Calculated properties

compound, symmetry, system, functional, remark, result
Hg₂SeTe, R3m, "(11-20)-oriented surface, 4.5 Å film", PBEsol, -, E_surf 0.13 J m-2
Ge₇Si₃, Cm, "neutral Si vacancy (site 1 of 2), 30-atom cell, Ge-rich", LAK, doubtful: it includes the strain energy of another functional's geometry, formation enthalpy 3.18 eV
Ga₃Se₂S, Cm, "isolated sheet, 2 layers", PBEsol+D3(BJ), doubtful, E_vac − E_VBM 5.77 eV
ZnCd₃S₂Se₂, R3m, "(11-20)-oriented surface, 8.2 Å film", PBEsol, -, E_vac − E_CBM 4.25 eV
TaC, -, "(001) film, about 11 Å thick, with Hf for the outermost Ta", revPBE, -, electron work function 3.14 eV
Ga₂TeS, -, isolated sheet, HSE06@PBE, doubtful, E_vac − E_VBM 6.09 eV
InScTe3, Cm, "sheet, 1 layer", PBE+D3(BJ), -, theoretical band gap 0.17 eV
ZnCl2, I-42d, "(110) surface, 9.7 Å film", HSE06@PBE, -, E_vac − E_VBM 8.76 eV
Cr₂ICl₂Br₃, -, isolated sheet, MS2, -, E_vac − E_VBM 6.79 eV
KSbO₂, C2/c, "(001)-oriented surface, 9.2 Å film", PBEsol, -, E_vac − E_VBM 4.46 eV
B19 PtTi, Pmma, "neutral Ti vacancy, 32-atom cell, Ti-rich", r2SCAN, -, formation enthalpy 2.27 eV
orthorhombic platinum monosilicide, -, "(001)-oriented surface, 11.9 Å film", PBE, doubtful: it includes the strain energy of another functional's geometry, E_surf 1.57 J m-2
In₂SeS, Cm, "isolated sheet, 1 layer", vdW-DF-cx, -, E_vac − E_CBM 4.33 eV
Li₄CaMgSi₂ (lithium calcium magnesium silicide), R3m, -, PBEsol, -, N(E) within ~0.4 eV of EF 0.188 states/eV per atom
Ta₂AsP, Imm2, "neutral As-on-Ta antisite defect (next to 2 As and 4 P), 36-atom cell, from the pure elements", PBEsol, doubtful: it includes the strain energy of another functional's geometry, formation enthalpy 3.57 eV
InGaAlP3, P3m1, -, PET-MAD-S 1.6 (machine-learned potential), -, elastic tensor component C44 36.00 GPa
CoCrSi2, P21, "(001) surface, 4.5 Å film", PBEsol, -, N(E) within ~0.2 eV of EF 0.741 states/eV per atom; DOS spin polarization near EF -29.89 %; highest spin magnetic moment among all atomic sites 2.318 μ_B
cubic AlLiK₂F₆, -, -, SevenNet-0 (machine-learned potential), -, modulus of rigidity (Hill average) 25.37 GPa; Hill-averaged Young's modulus 65.04 GPa; elastic tensor component C11 67.38 GPa; elastic tensor component C12 40.87 GPa; elastic tensor component C44 39.11 GPa; ν_VRH 0.282
TiSSe, P3m1, "isolated sheet, 4 layers", LDA, -, cleavage energy 0.31 J m-2
ZrWSi (zirconium tungsten silicide), Ima2, "(010)-oriented surface, 6.2 Å film", PBEsol, -, avg. NN distance rNN 2.509 Å; height difference between the highest and lowest nuclei in the film 5.063 Å; minimum nearest-neighbour distance 2.344 Å
As₄S₄TeSe, Imm2, -, PBE0@PBE, -, theoretical band gap 2.84 eV
ilmenite lithium metaniobate, -, "(0001)-oriented surface, 4.7 Å film", PBE+D2, doubtful: it includes the strain energy of another functional's geometry, E_surf 0.57 J m-2
MgZn3Si4N8, R-3m, -, PBE, -, electron effective mass m* 0.40 m0
zircon lutetium vanadate, -, "(110)-oriented surface, 10.0 Å film", BLYP, -, E_vac − E_VBM 7.24 eV
TiIrO₄ (titanium iridium oxide), Cmmm, "neutral Ir-on-Ti antisite defect, 24-atom cell, from the pure elements", PBEsol, -, formation enthalpy 6.44 eV
Cs2PdI6, Fm-3m, "neutral Pd vacancy, 36-atom cell", r2SCAN, "doubtful: the moment doesn't fit the electron count, so bands are partly filled on this k-mesh", total spin magnetic moment of the cell 2.497 μ_B; highest spin magnetic moment among all atomic sites 0.191 μ_B
AuAg intermetallic, R-3m, -, vdW-DF, -, volume per atom 19.4 Å³/atom
zinc-blende beryllium monosulfide, -, "neutral Be vacancy, 54-atom cell", r2SCAN+D3(BJ)-ATM, -, total spin magnetic moment of the cell 2 μ_B; highest spin magnetic moment among all atomic sites 0.199 μ_B
BiSb₃S₃Te₃, -, "neutral Bi-on-Te antisite defect (site 2 of 3) in a sheet, 20-atom cell", PBE, -, height difference Δz between the highest and lowest atoms 7.238 Å; mean radial displacement of the defect's first coordination shell (positive outward) -0.124 Å; largest host-atom relaxation distance 0.256 Å
Ti₃PtSi₄ (titanium platinum silicide), Pm, "Zr on the Ti site (site 3 of 3), 1 in 12", MACE-MPA-0 (machine-learned potential), -, substitutional energy -0.08 eV
Mo₂S₃Te, P3m1, "neutral Mo vacancy (next to 3 S and 3 Te), 24-atom cell", HSEsol, doubtful, total spin magnetic moment of the cell 0.000 μ_B
C14 Laves phase TiFe2, P63/mmc, "(10-10) surface, 11.9 Å film", LDA, -, N(E) within ~0.2 eV of EF 1.294 states/eV per atom; DOS spin polarization near EF -16.15 %; highest spin magnetic moment among all atomic sites 1.848 μ_B